DFT results

Within rev-vdW-DF2, Al(CH3CH(CH2)CH3)(Me-amd) adsorbed on Al/Ir-terminated IrAl(110) (Me-amd: N,N'-dimethylacetamidinate) is found to have a largest Al-N bond length inside the adsorbate of 2.05 angstrom and a largest C-N bond length inside the adsorbate of 1.47 angstrom.
Within transition-state theory on HSE06-D3(BJ)//r2SCAN+rVV10, MoO2Cl2 adsorbed on a full inhibitor layer of butanoic acid (bound by nPrCOOH + OH* → C4H7O2* + H2O; 4.5 per nm²) on OH-terminated amorphous Al2O3 (7.2 OH nm⁻²) (1.11 nm² periodic slab, gas held at 10 Pa) (remark: not checked against measurements; one patch of a glass that a learned potential made; the slab has a lower form; with estimated vibrations) is found to have a lg θ_eq for molecular adsorption at 400 °C, with no reactions considered of -9.3.
a slab model of the tetragonal HfO2 (001) surface (P42/nmc, free-standing, 6 cation layers) (Miller indices referred to a 3.6 × 3.6 × 5.2 Å cell, 1 H2O adsorbed per 25 Å² surface cell on each side) was studied in HSE06 on r2SCAN+rVV10 geometries (remark: not checked against measurements; the film left that phase as it relaxed, and what it became depends on the search; sensitive to the arrangement of H), where its absolute difference in E_vac between the top and bottom surfaces equals 0.00 eV.
The reaction RuO3(OH)* + H2 → RuHO2(OH)2* on TiN(111), with a full layer of O in the places of the next N, and H on one O in three, carrying the product of O-H* + RuO4 → O* and (RuO4·H)* (0.93 nm² periodic slab, gas held at 10 Pa) was studied in transition-state theory on rev-vdW-DF2//r2SCAN+rVV10 (remark: not checked against measurements; the reference surface relaxed to a lower form), where its log10 of the reverse rate constant in s⁻¹ at 250 °C equals 2.2.